DFT results

r²SCAN predicts that PtPdSi$_2$ [No. 31] (under biaxial strain of -1% in the (010) plane) has a longest distance from Pd to its first shell of neighbours of 2.909 Å and a strain normal to the (010) plane of 1.014 %.
PBE predicts that PdTeSe [No. 12] (uniaxial [010] strain of +0.75%) has a longest distance from Pd to its first shell of neighbours of 2.707 Å and a mean transverse strain of -0.266 %.
PBE predicts that PdNiGeSi [Pmn21] (+1.5% biaxial strain in the (001) plane) has a longest distance from Pd to its first shell of neighbours of 3.007 Å and a strain normal to the (001) plane of -1.503 %.
PBE gives PtPdNi$_2$Si$_4$ [No. 6] (under biaxial strain of -2% in the (001) plane) a longest distance from Pd to its first shell of neighbours of 2.843 Å and a strain normal to the (001) plane of 2.179 %.
PBE predicts that Ce$_4$AuPdCu$_2$ [No. 47] (3 GPa) has a longest distance from Pd to its first shell of neighbours of 3.158 Å and a change in volume of -4.273 %.